Simulation summary

compound; case; functional; remark; interplanar distance from the film's interfacial cation layer to the nearest electrode plane [Å]; first-layer buckling of the electrode [Å]; area-normalized Bader charge of the adjacent half-electrode [e/nm²]; average atoms-in-molecules (AIM) charge q(O) of the film's outermost oxygen [e]; maximum height of the film's O atoms above its outermost cation plane [Å]
VN(001)/P4mm-BaTiO3(001)/VN(001) capacitor under short-circuit boundary conditions; 17 cation planes thick, ending in BaO, rock-salt VN strained to fit the film, abrupt single-domain model, at the interface that the polarization points toward; r2SCAN+rVV10; not checked against measurements; 2.98; 0.44; -1.13; -1.24; -0.14
ferroelectric o-phase (Pca21) ZrO2 (001) layer between two grounded W (110) contacts; 8 cation planes thick, bcc W strained to fit the film, abrupt single-domain model, polarization counted from cubic fluorite, at the interface that the polarization points toward; r2SCAN+rVV10; not checked against measurements; 2.56; 0.33; -0.02; -1.26; 0.94
a shorted capacitor of polar (Pca21) ZrO2 (001) between Co-ended CoSi2(001) electrodes; 8 cation planes thick, fluorite-type CoSi2 strained to fit the film, abrupt single-domain model, polarization counted from cubic fluorite, at the interface that the polarization points away from; r2SCAN+rVV10; not checked against measurements; 2.40; 0.00; 3.01; -1.26; 1.28
a shorted capacitor of tetragonal (P4mm) PbTiO3 (001) between Pt(001) electrodes; 17 cation planes thick, ending in TiO2, fcc Pt strained to fit the film, abrupt single-domain model, with Hf in place of all the outermost cations at its top interface, polarized away from the top interface, at the interface that the polarization points toward; r2SCAN+rVV10; not checked against measurements; 2.06; 0.00; -2.15; -1.19; -0.43